DFT results

We ran ωB97M-V//ωB97X-D3(BJ) on gaseous GaMe2 (name: dimethylgallium) and found that its Ga 4p share of the extra electron's orbital in the relaxed anion is 35 %, its Ga 4s share of the extra electron's orbital in the relaxed anion is 30 %, its C 2p share of the extra electron's orbital in the relaxed anion is 16 %, its H 1s share of the extra electron's orbital in the relaxed anion is 6 %, its C 2s share of the extra electron's orbital in the relaxed anion is 4 % and its share of the extra electron's orbital in the relaxed anion that lies outside the free atoms' occupied shells is 8 %. We ran ωB97M-V//ωB97X-D3(BJ) on gaseous GaH2(OiPr) (name: dihydrido(isopropoxo)gallium) and found that its Ga 4p share of the extra electron's orbital in the relaxed anion is 62 %, its Ga 4s share of the extra electron's orbital in the relaxed anion is 15 %, its H 1s share of the extra electron's orbital in the relaxed anion is 10 %, its O 2p share of the extra electron's orbital in the relaxed anion is 7 %, its share of the extra electron's orbital in the relaxed anion that lies outside the free atoms' occupied shells is 5 % and its root-mean-square radius of the extra electron's orbital in the relaxed anion is 2.1 Å.